Calculated properties

| Compound | Space group | Case | Functional | Remark | Result |
|---|---|---|---|---|---|
| Mo3NbSe6Te2 | P3m1 | neutral missing Se atom (site 3 of 6), 36-atom cell | r2SCAN+rVV10 | - | mean outward shift of the defect site's first shell of neighbours 0.210 Å; largest shift of a host atom 0.334 Å |
| NbTlBa2O6 | R-3 | neutral missing O atom, 30-atom cell, from the pure elements | DFT-r2SCAN | - | formation energy 2.39 eV |
| 3R-InCuO2 | - | substitutional Sb impurity at the In site, 1 in 7 | DFT-r2SCAN | - | lattice constant a 3.346 Å; lattice constant c 17.39 Å; change in volume per atom 2.135 % |
| Fe3CoAl4 | P4/mmm | Pb substituting for Al (next to 4 Co and 4 Fe), 1 in 16 | BEEF-vdW | - | density of states within about 0.4 eV of the Fermi level 0.927 states/eV per atom; spin polarisation near the Fermi level -50.12 %; net spin moment of the cell 6.436 μB; largest spin moment on one atom 0.737 μB |
| ordered Mg0.5Cd0.5SnF6 | I4/mmm | - | DFT-r2SCAN | - | volume 17.6 Å³/atom |
| HfBaSe3 (001) surface | Cmcm | 10.4 Å film | DFT-HSE06 | - | surface energy 0.34 J/m2 |
| BiSb5Se2Te7 | P3m1 | - | r2SCAN+D3(BJ) | - | lattice constant a 4.243 Å; lattice constant c 30.61 Å |
| Al2Cu3Ag (11-20) surface | P3m1 | 4.1 Å film | DFT-PBEsol | - | work function 4.55 eV |
| Sn2CaTe3 (10-10) surface | P-3m1 | 7.7 Å film | DFT-r2SCAN | - | ionization energy 4.92 eV |
| Cu5Ag (010) surface | Amm2 | 7.9 Å film | DFT-PBEsol | - | computed band gap 0.00 eV |
| GaS | R-3m | substitutional Cd impurity at the Ga site, 1 in 14 | HSE06+D3(BJ) | doubtful: it includes the strain energy of another functional's geometry | substitution energy 1.63 eV |
| BiSb2GaTe6 | Cm | two-dimensional crystal, 1 layer | HSE06+D3 | - | electron affinity 4.28 eV |
| FePt2Ni | P4/mmm | Ir substituting for Ni, 1 in 8 | PBEsol+DMFT | - | largest lasting moment of a d shell in the paramagnet 2.803 μB; largest instantaneous moment of a d shell 2.969 μB |
| ZnNi4Sc5 (101) surface | P4/mmm | 12.4 Å film | TASK | - | work function 3.23 eV |
| SnCdPbTe3 (100) surface | Imm2 | 6.6 Å film | HSEsol+SOC | doubtful | density of states within about 0.2 eV of the Fermi level 0.281 states/eV per atom |
| Tl2O | R-3m | two-dimensional crystal, 4 layers | rev-vdW-DF2 | doubtful | hole mass (harmonic mean over directions) 2.842 m_e |